Calculated properties

1. B$_{5}$P$_{3}$AsSb [#160], +5.4% shear strain between [1-100] and [0001]: DFT (PBEsol) (remark: without LO-TO splitting) ω$_{max}$(Γ) 797 1/cm